First-principles data

When Vac(N) (q = 0) (site 2 of 2) in Ti8CN4 in R-3m (pure-element reservoirs, 26-atom supercell) is calculated with PBEsol, the formation enthalpy is 4.73 eV.